Calculated properties

β-gallium sesquioxide (space group No. 12), (C_O + Cl_O) complex, charge 0, spin 1/2, on the O site with 3 Ga at a mean 1.91 Å and the O site with 4 Ga at a mean 2.01 Å, about Cs symmetry, nucleus: O with 3 Ga at 1.83 to 1.96 Å, 2.85 Å from the atom with the most spin, mean of 2 alike
functional: PBEsol on HSE06 geometries
remark: this charge is never the stable one
isotropic part of the ¹⁷O hyperfine tensor: -15.5 MHz
¹⁷O anisotropic hfi parameter (A∥ − a)/2: -4.88 MHz
e²qQ/h for ¹⁷O: 6.41 MHz
site spin magnetisation (Voronoi-cell integration): 0.031 electrons

W/o-Hf0.5Zr0.5O2/W stack in short circuit ((001)-oriented Pca2_1 film, (110)-oriented metal), 8 cation planes thick, ordered alloy, bcc W strained to fit the film, single domain, polarization counted from cubic fluorite, with Ge in place of all the outermost cations at its top interface
functional: PBEsol on r²SCAN+rVV10 geometries
remark: not checked against measurements; an interface reacted; such voltages were far off in lab checks, mostly with the wrong sign
internal bias voltage at zero displacement field (top minus bottom electron barrier height): 0.31 V

melt-quenched amorphous InGaZnO4 (quench rate 3 K/ps), Ga atom (bonded to 4 O at 1.82 to 1.86 Å) (the 3rd highest in coupling of 3 such), defect-free, quenched sample 6
functional: HSE06 on r²SCAN geometries
remark: such values missed their lab check; a learned potential made the glass
gallium-71 quadrupolar coupling C_Q: -8.8 MHz

Al+W co-substituted ZrO2 with the tetragonal P42/nmc structure (cation-site fractions: 12.5% Al, 6.25% W), stress-free, one quasi-random Zr26Al4W2O64 cell
functional: HSE06 on r²SCAN+rVV10 geometries
remark: the same calculation in r2SCAN+rVV10 missed its lab check; the tetragonal cell is distorted, and is tetragonal only on average
total energy difference with respect to the monoclinic polymorph: 15.7 meV per formula unit

cristobalite-like germanium(IV) selenide (space group No. 122), Pb_Ge center, with the pure elements as reservoirs
functional: HSE06
remark: not checked against measurements
ΔH_f (E_F = E_VBM + E_g/2): 0.92 eV
preferred defect charge q with the electron chemical potential at mid-gap: 0.00 e
formation energy (charge 0, Fermi level at VBM): 0.92 eV
formation energy (charge -2, Fermi level at VBM): 4.33 eV

gas-phase ion-pair formation e⁻ + Cr(CO)4(NMe3) → Cr(CO)3(NMe3)⁻ + CO⁺ + e⁻
functional: PBE0-D3(BJ)//ωB97X-D3(BJ)
remark: not checked against measurements; the double hybrid and the other functionals disagree
reaction threshold energy from thermochemistry at 0 K: 14.93 eV

clean (10-10) surface of wurtzite ZnO, C atom (in C6H18N3Sn; bonded to 3 H and N; one of 6 alike) of the adsorbed product of the step Sn(NMe2)4 → Sn(NMe2)3* + NMe2*, coverage 0.75 per nm²
functional: r²SCAN ΔSCF on r²SCAN+rVV10 geometries
remark: its lab check passed, but had no case like this; the product may have lower forms
E_B(C 1s) (adsorbate-free surface E_vac = 0, calibrated to one experimental line): 291.32 eV

Ge (space group Fd-3m), ordered alloy with Ti on 1 of 16 Ge sites, neutral Ge15Ti cell of symmetry F-43m, in shear on (111) along [11-2], other stresses relaxed
functional: HSE06 on r²SCAN geometries
remark: on a coarse k-mesh that may miss the band edges
band gap at the r2SCAN peak stress (highest occupied to lowest unoccupied level, zero if the solute adds carriers): 0.00 eV

Ni at the Σ7 (321) symmetric tilt boundary with a [-111] tilt axis in fcc rhodium, substituting for Rh, 1.23 solute atoms per nm²
functional: r²SCAN + Landauer transport
remark: this method missed its lab check on pure metals' clean boundaries; what a magnetic solute adds depends strongly on the functional; the functionals differ on the solute's moment; may not be converged
RA_↑: 0.972 fΩ m²
specific resistance, ↓ spin channel only: 1.00 fΩ m²

NH2* dissociating to NH* + H* on Al/Cu-terminated θ-CuAl2(101)
functional: harmonic transition-state theory on RPBE//rev-vdW-DF2
log10 of the rate constant of the forward reaction in s⁻¹ at 200 °C: -0.9
log10 of the rate constant of the forward reaction in s⁻¹ at 300 °C: 1.5
log10 of the rate constant of the forward reaction in s⁻¹ at 400 °C: 3.2
base-10 logarithm of the per-site reverse rate constant in s⁻¹ at 300 °C and unit coverages: 1.7

amorphous InZnO_x (In/Zn = 1/1), O atom (of a hydroxyl; neighbours Zn at 1.90 Å (which has 4 O), Zn at 2.03 Å (4 O), In at 2.35 Å (5 O); H at 1.002 Å; 1.0 Å from the defect) at interstitial H (charge +1; as a hydroxyl; nearest metals Zn at 2.5 Å, Zn at 2.5 Å, In at 2.7 Å, In at 3.0 Å and In at 3.0 Å)
functional: LAK with a full core hole on r²SCAN geometries
remark: such values missed their lab check; a learned potential made the glass
E_onset(with defect) − E_onset(without defect) for the same atom's O K-edge absorption: 2.36 eV
O K-edge absorption centroid shift relative to the same atom without the defect: 1.11 eV

Si adatom on the Ni-terminated (100) facet of δ-Ni2Si, with lattice parameters b < a < c and 2.9 PF3 per nm² preadsorbed, 1.05 nm² cell
functional: r²SCAN+rVV10//rev-vdW-DF2
remark: the same calculation in rev-vdW-DF2 missed its lab check on clean surfaces
formation energy with SiH4(g) and H2(g) as reference states: -0.52 eV

monoclinic hafnium(IV) oxide (space group No. 14), Hg_Hf center, charge -3, spin 1/2, about C1 symmetry, nucleus: O with 3 Hf at 2.03 to 2.15 Å, 2.55 Å from the atom with the most spin
functional: PBEsol on HSE06 geometries
remark: this charge is never the stable one
isotropic part of the ¹⁷O hyperfine tensor: -58.4 MHz
¹⁷O anisotropic hfi parameter (A∥ − a)/2: -4.55 MHz
e²qQ/h for ¹⁷O: -0.96 MHz
site spin magnetisation (Voronoi-cell integration): 0.054 electrons

SiCl2OC(CH3)(CHC(CH3)(O))* → SiClOC(CH3)(CHC(CH3)(O))* + Cl* on Co/Si-terminated CoSi2(110)
functional: r²SCAN+rVV10//rev-vdW-DF2
remark: not checked against measurements
reaction energy relative to isolated adsorbed species, without coadsorbate interactions: -0.02 eV

an O vacancy with added F near the interface of Si4O5N2 on Si(001), 1.5 Å into the amorphous Si4O5N2 from interface 1
functional: HSE06
remark: one site in one model; the passivant doesn't stay bonded at the defect
spin-only total magnetic moment of the supercell, charge state -1: 0.00 Bohr magnetons
closest-neighbor bond length of the F atom, to Si, charge state -1: 1.706 Å
IAO charge of the F atom, charge state -1: -0.57 e

low quartz (silicon(IV) oxide), (Hf_Si + Na_i) complex, charge 0, spin 1/2, about C1 symmetry, nucleus: Si with 4 O at 1.58 to 1.64 Å, 3.52 Å from the atom with the most spin
functional: r²SCAN on HSE06 geometries
remark: this charge is never the stable one
site spin magnetisation (Voronoi-cell integration): 0.005 electrons

amorphous GaZnO_x (Ga/Zn = 1/1), O atom (bonded to 2 Ga and 1 Zn; 3.72 Å from the defect) at an O vacancy (charge +2; the missing O was bonded to 1 Ga and 2 Zn; nearest metals Zn at 2.5 Å, Zn at 2.5 Å, Ga at 2.8 Å, Ga at 3.1 Å and Ga at 3.4 Å)
functional: r²SCAN
remark: not checked against measurements; a learned potential made the glass; includes a lasting rearrangement of the glass; without the cell's charged background, about 0.2 eV higher per unit of positive charge; with the core hole its sign may differ
initial-state O 1s binding energy relative to the average for oxygen in the defect-free film: 0.01 eV
initial-state O 1s core-level binding energy shift relative to the same atom in the defect-free structure: -0.07 eV

splitting of surface-bound MoO2Br2 into adsorbed MoOBr2 and one oxygen adatom on the silicon-terminated (110) face of Mo3Si precovered with 7.4 chlorine atoms per square nanometer, 1.35 nm² cell
functional: RPBE//rev-vdW-DF2
remark: the saddle has no imaginary mode on a rigid slab; the layer rearranges into a higher form than its reference, and a lower one may exist; it binds differently on the clean surface
E_TS(covered) − E_TS(clean), both relative to the gas phase: 2.70 eV

cubic carbon (space group No. 227), (Ge_C + C_i) complex, charge +1, spin 1/2, about C1 symmetry, nucleus: C with 4 C at 1.47 to 1.58 Å, 2.24 Å from the atom with the most spin, mean of 2 alike
functional: HSE06
smallest-magnitude principal value of the ¹³C hyperfine tensor: 22.8 MHz
intermediate-magnitude principal value of the ¹³C hyperfine tensor: 23.6 MHz
largest-magnitude principal component of the carbon-13 HFC tensor: 32.9 MHz
core polarisation term of the ¹³C isotropic HFCC: -2.12 MHz

H/Si(100)-(2×1) at 1 ML coverage (one H on each dimerized Si), band of the symmetric C-H stretch of CH3 bonded to O (2 modes per cell) at the reacting site after the step Si-H* + SiPh(OMe)3 → Si-SiPh(OMe)2* + MeOH, 1.2 nm² cell
functional: PBEsol
remark: not checked against measurements; the product may have lower forms
IR intensity per cell with the field normal to the surface: 25 km/mol

In-Ga-Zn oxide (amorphous, 1:3:2 metal atomic ratio), O atom (bonded to 1 In and 2 Ga at 1.85 to 2.32 Å), defect-free, quenched sample 6
functional: HSE06 on r²SCAN geometries
remark: such values missed their lab check; a learned potential made the glass
C_Q(¹⁷O): 5.95 MHz

metal-ferroelectric-metal stack of (111)-oriented Pca2_1 Hf0.5Zr0.5O2 and Ir(111) electrodes at zero bias, 6 cation planes thick, ordered alloy, fcc Ir strained to fit the film, abrupt single-domain model, polarization counted from cubic fluorite, with 1 O removed for each outermost cation at its top interface
functional: LDA on r²SCAN+rVV10 geometries
remark: not checked against measurements
ferroelectric modulation of the two-interface mean electron barrier (P↑ minus P↓): -0.21 eV
excess energy of the P↑ state over the P↓ state: 0.48 J m⁻²

Ir(111) (clean surface), C atom (bonded to 3 H and C; one of 6 alike) of intact adsorbed W(NtBu)2(NMe2)2, coverage 0.63 per nm²
functional: r²SCAN on r²SCAN+rVV10 geometries
ground-state q_Bader(C): 0.07 e
spread of initial-state C 1s binding-energy shifts over like sites (maximum minus minimum): 0.33 eV

amorphous In-Ga oxide (In:Ga = 3:1), In atom (bonded to 6 O; 2.68 Å from the defect) at interstitial H (charge -1; as a hydroxyl; nearest metals In at 2.6 Å, In at 2.6 Å, In at 2.7 Å, In at 2.7 Å and In at 3.1 Å)
functional: r²SCAN
remark: such values missed their lab check, which had only other elements; a learned potential made the glass; metals trap two of the electrons, and in HSE06 such forms are almost never as stable as charge +1; includes a lasting rearrangement of the glass
C_Q (e²qQ/h) of ¹¹⁵In: 213 MHz
EFG asymmetry parameter η: 0.58